Calculations on polar LiOsO3 with r²SCAN yield a valence-band hole effective mass within the ab plane of 1.2 m_0 and a hole effective mass along the c axis of 0.99 m_0.

Calculations on Mg2CoGe in P63/mmc with r²SCAN yield a principal EFG component Vzz at the Mg site of -0.09 ×10²¹ V/m², an EFG asymmetry parameter η at the Mg site of 0.00, a Mg quadrupolar coupling magnitude of 0.451 MHz, a highest nuclear quadrupole resonance frequency of magnesium of 0.135 MHz, a principal EFG component Vzz at the Co site of -0.39 ×10²¹ V/m² and an EFG asymmetry parameter η at the Co site of 0.00.